DFT results

Crystal  Space group  Functional  Computed bandgap [eV]
rhombohedral BiNi2SbO6  R3  HSE06  3.6